Computed values

r2SCAN gives the (0 1 1) surface plane of Mg2Ta2Mo3N8 [Cmcm, orthorhombic] an electron work function of 3.94 eV.
r2SCAN gives AgTaS3 [Pnma] a shear modulus of 14 GPa and a Young's modulus (Y) of 37 GPa.
r2SCAN predicts that the (1 1 0) surface plane of Ti2BeAl [P4/mmm, tetragonal] has an electron work function of 3.91 eV.
r2SCAN+U+rVV10 gives Ni5O6 [Cm, monoclinic] a calculated minimum direct band gap of 2.41 eV.